According to PBE+D3(BJ), Al<sub>4</sub>TeSe<sub>2</sub>S [P3m1] has a mean electron mass of 0.45 electron masses.

At the r²SCAN+D3(BJ) level, bismuth oxide (Bi<sub>2</sub>O<sub>3</sub>) [Fd-3m] shows a mean electron mass of 0.53 electron masses.

At the PBE+D3 level, Mg3Cd2Zn3O8 [P3m1] (+1.5% uniaxial strain along [1-100]) shows a mean electron mass of 0.19 electron masses.

At the DFT-PBE level, strontium lead zirconium oxide (SrPbZr<sub>2</sub>O<sub>6</sub>) [I-42m] shows a mean electron mass of 0.49 electron masses.

According to DFT-PBEsol, SnSi6Ge7 [R3] (+1.6% biaxial strain in the (0001) plane, other dimensions held) has a mean electron mass of 0.13 electron masses.

According to GFN1-xTB (tight binding), W2Mo2S3Se5 [P3m1] (-1.5% biaxial strain in the (0001) plane) has a mean electron mass of 1.04 electron masses.

According to RPBE, bismuth scandium aluminum oxide (Bi<sub>2</sub>ScAlO<sub>6</sub>) [R3] has a mean electron mass of 0.56 electron masses.

According to DFT-PBEsol, Ag<sub>2</sub>SeBr<sub>6</sub> [Fm-3m] has a mean electron mass of 0.24 electron masses.

According to DFT (LDA), Mg<sub>2</sub>SSe [P4/mmm] has a mean electron mass of 0.31 electron masses.

According to DFT-PBEsol, yttrium gallium nitride (YGaN<sub>2</sub>) [P3m1] (fixed InGaN<sub>2</sub> cell) has a mean electron mass of 0.18 electron masses.

According to revPBE, Sr2ZrGeO6 [Fm-3m] has a mean electron mass of 0.43 electron masses.

At the DFT-PBE level, yttrium scandium gallium nitride (YScGaN<sub>3</sub>) [P3m1] shows a mean electron mass of 0.36 electron masses.

According to AM05, cadmium zinc telluride (Cd<sub>2</sub>ZnTe<sub>3</sub>) [I-4m2] has a mean electron mass of 0.07 electron masses.

At the revPBE level, wurtzite AlN (-1.6% axial strain in the [0001] direction) shows a mean electron mass of 0.29 electron masses.

According to DFT-r2SCAN, InI [Pm-3m] has a mean electron mass of 0.29 electron masses.

At the DFT-PBEsol level, calcium fluoride (CaF<sub>2</sub>) [Fm-3m] (at 2.5 GPa) shows a mean electron mass of 0.55 electron masses.

According to DFT-r2SCAN, Mg3Zn2O5 [R-3m] (-3% biaxial strain in the (0001) plane) has a mean electron mass of 0.36 electron masses.

According to DFT-PBEsol, barium aluminum tantalum oxide (Ba<sub>2</sub>AlTaO<sub>6</sub>) [P4/mmm] (+1% (100) biaxial strain) (remark: doubtful) has a mean electron mass of 0.42 electron masses.

At the rev-vdW-DF2 level, hafnium zirconium sulfide (HfZr<sub>3</sub>S<sub>8</sub>) [I-42m] shows a mean electron mass of 0.28 electron masses.

According to vdW-DF-cx, SnO2 [I4/m] (+0.8% uniaxial strain along [001]) has a mean electron mass of 0.28 electron masses. Experimentally, unstrained SnO2 (P42/mnm) has an electron mass of 0.3 m_e (density-of-states).

According to DFT (LDA), Al2InN3 [P-3m1] has a mean electron mass of 0.36 electron masses.

According to DFT-r2SCAN, yttrium niobium oxide (YNbO<sub>4</sub>) [P-4m2] (at 10 GPa) (remark: doubtful) has a mean electron mass of 0.67 electron masses.

According to LAK, HfGeO4 [Pnc2] has a mean electron mass of 0.54 electron masses.

According to DFT-PBEsol, Sr2ZrTiO6 [P4/mcc] (+3% biaxial strain in the (001) plane, other dimensions held) has a mean electron mass of 0.77 electron masses.